Computed values

Within r²SCAN+rVV10, the etch step (*O)3Si(NH2) + H2O(g) → (*O)2Si(NH2)(OH) + *OH (H2O breaking the Si-O back bond) on α-cristobalite SiO2(101) with 4.9 single silanols per nm² (1.63 nm² cell) (remark: this method missed its lab check on barriers) is found to have an activation energy E$_a$ with respect to the adsorbed reactant state of 1.77 eV.